Sc3Ru2Ga (P4/mmm), +2% biaxial strain in the (001) plane
functional: TM
DOS within ~0.2 eV of EF: 0.501 states/eV per atom
elastic strain energy: 8.880 meV/atom
mean in-plane stress σ∥ (positive = tensile): 4.136 GPa

monoclinic La2V2C3 (C2/m)
functional: SCAN
DOS within ~0.2 eV of EF: 0.587 states/eV per atom

tetragonal RuNi3Cu4 (P-4m2)
functional: DFT-HSE06
DOS within ~0.2 eV of EF: 0.246 states/eV per atom
spin polarization around the Fermi energy: 7.19 %
maximum local spin moment: 1.718 μ_B

tetragonal Ni3Ag3Sn2 (P4mm), -3.6% biaxial strain in the (001) plane
functional: DFT-r2SCAN
DOS within ~0.2 eV of EF: 0.574 states/eV per atom
mean in-plane stress σ∥ (positive = tensile): -1.521 GPa

hexagonal CoIn8 (P-62m), -1.5% biaxial strain in the (0001) plane
functional: MS-B86bl
DOS within ~0.2 eV of EF: 0.476 states/eV per atom

ThCr2Si2-type BaPd2As2 (I4/mmm), at 1.5 GPa
functional: OFR2
DOS within ~0.2 eV of EF: 0.440 states/eV per atom

TiAu2 (I4/mmm), +1.2% shear strain between [100] and [001]
functional: TM
DOS within ~0.2 eV of EF: 0.503 states/eV per atom
avg. Fermi velocity vF: 2.675 10⁵ m/s
spin polarization around the Fermi energy: 41.92 %
maximum local spin moment: 0.316 μ_B
elastic strain energy: 0.601 meV/atom
σ_shear: 1.059 GPa

hexagonal Ti4SnC2Se (P-6m2), at 10 GPa
functional: rev-vdW-DF2
DOS within ~0.2 eV of EF: 0.424 states/eV per atom

monoclinic La3Ru2Pb3 (C2/m)
functional: DFT-PBEsol
DOS within ~0.2 eV of EF: 0.600 states/eV per atom
shear modulus (VRH average): 30.74 GPa
Young's modulus (Voigt–Reuss–Hill average): 80.68 GPa
isotropic Poisson ratio (VRH): 0.312
aggregate compressional wave velocity VP: 3.371 km s⁻¹
polycrystalline transverse sound velocity: 1.762 km s⁻¹

tetragonal LiY2Cu2 (P4/mbm), at 2 GPa
functional: mBEEF
remark: doubtful
DOS within ~0.2 eV of EF: 0.812 states/eV per atom

orthorhombic Fe3Se (Cmcm)
functional: DFT-r2SCAN
DOS within ~0.2 eV of EF: 0.523 states/eV per atom
spin polarization around the Fermi energy: -35.18 %
shear modulus (VRH average): 35.84 GPa
Young's modulus (Voigt–Reuss–Hill average): 95.99 GPa
maximum local spin moment: 3.012 μ_B
isotropic Poisson ratio (VRH): 0.339

orthorhombic Ta2Ir5Co (Amm2)
functional: DFT-r2SCAN
DOS within ~0.2 eV of EF: 0.439 states/eV per atom

Zn3As2 (R-3c)
functional: WC
DOS within ~0.2 eV of EF: 0.050 states/eV per atom

cubic Mg3Cu3P4 (P-43m), on the lattice of Mg3Cu3As4
functional: DFT-r2SCAN
DOS within ~0.2 eV of EF: 0.565 states/eV per atom

orthorhombic RuRhCo6 (Pmm2)
functional: DFT-r2SCAN
DOS within ~0.2 eV of EF: 0.949 states/eV per atom
spin polarization around the Fermi energy: -33.00 %
maximum local spin moment: 1.894 μ_B

TiNb6 (I4/mmm)
functional: DFT-PBEsol
DOS within ~0.2 eV of EF: 1.648 states/eV per atom

FeSi2 (Fm-3m), +4.5% shear strain between [110] and [001]
functional: DFT-PBEsol
DOS within ~0.2 eV of EF: 0.846 states/eV per atom
avg. Fermi velocity vF: 4.057 10⁵ m/s
elastic strain energy: 2.983 meV/atom
σ_shear: 1.680 GPa

triclinic MnAu2Ag6 (P-1)
functional: DFT-PBEsol
DOS within ~0.2 eV of EF: 0.350 states/eV per atom
spin polarization around the Fermi energy: -19.67 %
maximum local spin moment: 4.086 μ_B

AsSb (Fm-3m)
functional: HSE06+D3(BJ)
remark: doubtful: the k-mesh, or the interpolation on it, may be too coarse
DOS within ~0.2 eV of EF: 0.184 states/eV per atom
avg. Fermi velocity vF: 7.064 10⁵ m/s

ZnNbF6 (Fm-3m), -1% biaxial strain in the (001) plane
functional: vdW-DF-C09
remark: doubtful: the average over energy may be far from the value at the Fermi level itself, and can even change the other way
DOS within ~0.2 eV of EF: 1.800 states/eV per atom

tetragonal SrZnO2 (P4/mmm)
functional: DFT-PBEsol
DOS within ~0.2 eV of EF: 0.088 states/eV per atom
shear modulus (VRH average): 58.58 GPa
Young's modulus (Voigt–Reuss–Hill average): 149.1 GPa
C11: 221.5 GPa
C12: 145.6 GPa
C13: 35.32 GPa

tetragonal TiW2Al5 (P4/mmm), +1% uniaxial strain along [110], other dimensions held
functional: LAK
DOS within ~0.2 eV of EF: 0.510 states/eV per atom

tetragonal Zr2PdSi2 (P4/mbm)
functional: r2SCAN+rVV10
remark: doubtful: the average over energy may be far from the value at the Fermi level itself, and can even change the other way
DOS within ~0.2 eV of EF: 0.369 states/eV per atom

tetragonal LaPtGe2Si (I4mm)
functional: OFR2
DOS within ~0.2 eV of EF: 0.268 states/eV per atom